1. NaIn3P2Te2 [No. 115]: N12 formation enthalpy -0.30 eV per atom
2. Sb2S3, nanosheet, -0.8% uniaxial strain along a shortest lattice vector: DFT-LDA VBM depth below vacuum 5.59 eV
3. COS [No. 160], at 2 GPa: QSGW computed band gap Eg 8.62 eV
4. Pt8Al [I4/mmm], -1% uniaxial strain along [001]: DFT-LDA DOS near EF (about ±0.2 eV) 0.879 states/eV per atom, E(ε) − E(0) 0.696 meV per atom, σ_uniaxial (tensile > 0) -1.521 GPa
5. Hg2CdSTe2 [No. 119]: PET-MAD-S 1.6 (machine-learned potential) lowest Γ-point phonon frequency excluding acoustic modes (imaginary reported as negative) 15.17 cm-1
6. CrAu3 [No. 194], spins up-up-down-down: DFT (PBEsol) total magnetic moment per atom 0.00 μB/atom
7. Nb2Co4Pt3 [No. 164]: SevenNet-l3i5 (machine-learned potential) (remark: without LO-TO splitting) top zone-centre optical mode 210 cm-1
8. PbMoF6 [R-3m]: OFR2 DOS near EF (about ±0.2 eV) 0.893 states/eV per atom, spin polarisation near the Fermi level 100 %, largest on-site spin moment 1.700 μ_B
9. V5Cr3 [No. 123]: r2SCAN meta-GGA cell parameter a 2.911 angstrom, c lattice constant 11.73 angstrom, ρ_calc 6.860 g/cm³, mean nearest-neighbour (NN) spacing 2.492 angstrom, shortest V–X distance (X in the first shell) 2.480 angstrom, longest V bond length in the first coordination shell 3.017 angstrom
10. In2BiS4 [Imma]: HSE06 hybrid DFT (remark: doubtful: the average over energy may be far from the value at the Fermi level itself, and can even change the other way) DOS near EF (about ±0.4 eV) 0.223 states/eV per atom
11. Mn3Fe3Co2Ni2 [No. 99], -0.75% biaxial strain in the (001) plane: DFT (PBEsol) (remark: doubtful) atomic volume 10.3 Å³ per atom
12. Ag2SiTe3 [No. 8], +6.75% shear strain between [100] and [010]: DFT (PBEsol) computed band gap Eg 0.00 eV